{"formula": "pyrochlore Bi2Ir2O7(100) contact to HfO2(010) (Pbca)", "xc": "r²SCAN+rVV10 with HSE06 band edges", "remark": "this method failed a lab check: a barrier's change between two metals on one substrate", "n-type Schottky barrier [eV]": 3.59, "p-type Schottky barrier [eV]": 2.42}
{"formula": "BaSn0.25Ti0.75O3/SrZr0.5Sn0.5O3 heterojunction, coherently strained to (001)-oriented BaSn0.25Ti0.75O3", "xc": "a dielectric-dependent hybrid with spin–orbit coupling", "remark": "this method failed a lab check: barrier for electrons", "CBO (SrZr0.5Sn0.5O3 relative to BaSn0.25Ti0.75O3) [eV]": 2.701}
{"formula": "antifluorite-structured Li2O(110)/Bi(0001) interface", "xc": "r²SCAN+rVV10 with HSE06 band edges", "n-type Schottky barrier [eV]": 4.08}
{"formula": "Pb-terminated tetragonal perovskite-structured PbTiO3(100)/Ru(0001) interface", "xc": "r²SCAN+rVV10 with HSE06 band edges", "n-type Schottky barrier [eV]": 1.04}
{"formula": "Fm-3m Fe3Al(110) on P-4m2 Si3Ge(112) [diamond structure (110)]", "xc": "r²SCAN+rVV10 with HSE06 band edges", "remark": "this method failed a lab check: a barrier's change between two metals on one substrate", "n-type Schottky barrier [eV]": 0.30, "p-type Schottky barrier [eV]": 0.52}
{"formula": "GaSb/AlAs0.1875Sb0.8125 on GaSb(001)", "xc": "HSE06 with spin–orbit coupling", "CBO (AlAs0.1875Sb0.8125 relative to GaSb) [eV]": 0.316, "VBO (GaSb relative to AlAs0.1875Sb0.8125) [eV]": 0.535, "theoretical E_g(GaSb) [eV]": 0.589, "theoretical E_g(AlAs0.1875Sb0.8125) [eV]": 1.441}
{"formula": "amorphous SiO2/largely crystalline HfO2 with a mixed oxide layer of 50% Ge and 50% Ho", "xc": "r2SCAN meta-GGA", "remark": "a learned potential made the glass", "ΔV_th [V]": -0.225, "Δt (thickness added to the stack) [Å]": 2.601, "relative energy per cation (crystalline oxide = 0) [eV]": 0.129}
{"formula": "cubic CoGa(110)/hexagonal BeO(10-10) interface", "xc": "r²SCAN+rVV10", "remark": "this method failed a lab check: work of separation", "interface separation energy [J/m²]": 0.58}
{"formula": "crystalline Mo3ZrC4 on top of a-Al2O3, with 7 interfacial O atoms per nm²", "xc": "r²SCAN with HSE06 band edges", "remark": "a learned potential made the glass; doubtful", "p-type Schottky barrier [eV]": 3.787}
{"formula": "WSe2 on WSi2N4", "xc": "r²SCAN+rVV10 with HSE06 band edges", "remark": "this method failed a lab check: barrier for holes", "VBO (WSi2N4 relative to WSe2) [eV]": -0.482}
{"formula": "crystalline TiWC2 on amorphous HfSiO4 with 2 O/nm² between them", "xc": "r2SCAN meta-GGA", "remark": "a learned potential made the glass", "Φ_m of the separated electrode [eV]": 5.109, "unrelaxed interfacial separation energy per unit area [J/m²]": 1.830}
{"formula": "1L-WSe2 supported on Ca2N", "xc": "r²SCAN+rVV10 with HSE06 band edges", "remark": "this method failed a lab check: a barrier's change between two contacts, against spectra", "n-type Schottky barrier [eV]": 0.633, "p-type Schottky barrier [eV]": 1.116}
{"formula": "PdSn on BP(001)", "xc": "r²SCAN with HSE06 band edges", "remark": "this method failed its lab check", "n-type Schottky barrier [eV]": 1.28, "p-type Schottky barrier [eV]": 0.67}
{"formula": "hexagonal YGa2(0001)/monoclinic V2O5(001) interface", "xc": "r²SCAN+rVV10", "remark": "this method failed a lab check: work of separation", "interface separation energy [J/m²]": 4.77}
{"formula": "α-MoB-structured WB(112)/Pb(001) interface", "xc": "r²SCAN+rVV10", "work of interfacial separation per unit area [J/m²]": 1.53, "work of adhesion W_ad (at most 2γ_metal) [J/m²]": 0.93, "Young contact angle θ_Y [°]": 0, "equilibrium interface separation d_eq [Å]": 2.26}
{"formula": "H_i at the Ti(0001)/4H-SiC(0001) interface", "case": "2D concentration of 3.05×10¹⁴ atoms per cm²", "xc": "r2SCAN meta-GGA", "remark": "the contact is strongly strained; the reference site may not be converged; an idealized interface; this method failed its lab check on Si and Ge", "segregation energy referenced to the 4H-SiC interior (negative favours the interface) [eV]": -3.56, "ΔE_seg (bulk Ti → interface) [eV]": -0.12, "impurity energy difference between bulk Ti and bulk 4H-SiC, E(Ti) − E(4H-SiC) [eV]": -3.44}